Computed values

r2SCAN+rVV10 predicts that a shorted capacitor of tetragonal (P4mm) PbTiO3 (001) between RuO2-ended SrRuO3(001) electrodes (17 cation planes thick, ending in PbO, cubic perovskite SrRuO3 strained to fit the film, abrupt single-domain model, with Ca in place of all the outermost cations at its top interface, polarized away from the top interface) (remark: not checked against measurements; sensitive to spin; a band edge is near the Fermi level in r2SCAN+rVV10, so carriers may spill into the film) has an electric displacement field in the film's middle of 59.8 μC/cm².
r2SCAN+rVV10 gives an MFM capacitor at 0 V (ferroelectric: tetragonal P4mm BaTiO3 (001), both electrodes: Cr (001)) (17 cation planes thick, ending in BaO, bcc Cr strained to fit the film, started as one domain, polarity named as it started) (remark: not checked against measurements; the film split into two opposed domains, so its polarization and field are only means; carriers spilled into the film in r2SCAN+rVV10, so barriers and fields reflect a pinned band edge, not the interface; rough, as the potential in the film isn't linear) an electric displacement field in the film's middle of 5.7 μC/cm².